{"formula": "RbCuO", "sg": "#63", "xc": "DFT-HSE06", "theoretical band gap [eV]": 2.25}
{"formula": "(CH4O)2(Br2)", "sg": "#14", "xc": "r2SCAN+D4", "theoretical band gap [eV]": 2.71}
{"formula": "AcSn2Br7", "sg": "P21/m", "xc": "DFT-HSE06", "theoretical band gap [eV]": 2.93}
{"formula": "Na2TlBi", "sg": "Fm-3m", "xc": "HSE06 with spin-orbit coupling", "theoretical band gap [eV]": 0.00}
{"formula": "Sn5S2I6", "sg": "C2/m", "xc": "an optimally tuned hybrid with spin-orbit coupling", "theoretical band gap [eV]": 2.05}
{"formula": "RbK3O2", "sg": "P42/mcm", "xc": "DFT-HSE06", "theoretical band gap [eV]": 2.96}
{"formula": "Li4NbS2Cl3", "sg": "#160", "xc": "HSE06+D3", "theoretical band gap [eV]": 1.64}
{"formula": "CsKCdO2", "sg": "#14", "xc": "DFT-r2SCAN", "theoretical band gap [eV]": 2.04}